Calculated properties

## hexagonal Hf2Pt5Au (P-62m), (11-20) surface plane
r2SCAN results
surface formation energy: 1.74 J/m²

## cubic Ba3AuN (Pm-3m), (211) surface plane
r2SCAN+rVV10 results
surface formation energy: 0.29 J/m²

## cubic PoO2 (Fm-3m), (331) surface plane
r2SCAN+rVV10 results
surface formation energy: 0.78 J/m²

## tetragonal KPtH (I4/mmm), (110) surface plane
r2SCAN+rVV10 results
remark: perhaps lowered by a distortion
surface formation energy: 0.32 J/m²